MnP-type CrP, (001) surface, t$_{film}$ = 8.8 Å by DFT (PBEsol) (remark: doubtful) → surface energy per unit area 2.66 J m⁻²
tetragonal Pt$_2$Si, (100) surface, t$_{film}$ = 5.9 Å by DFT (PBE) (remark: doubtful: it includes the strain energy of another functional's geometry) → surface energy per unit area 1.57 J m⁻²